{"formula": "N occupying the oxygen site in underdense a-InGaZnO4 (ρ = 5.24 g cm⁻³)", "case": "for EF at the conduction band minimum and ½N2 and ½O2 reservoirs, at the oxygen site formerly bound to gallium at 1.81 and 1.86 Å and zinc at 2.00 Å", "xc": "DFT-HSE06", "remark": "a learned potential made the glass; not checked against measurements, and a related check on crystals missed; a single hole may be bound too weakly; one site in one model", "formation energy (charge 0) [eV]": 4.57}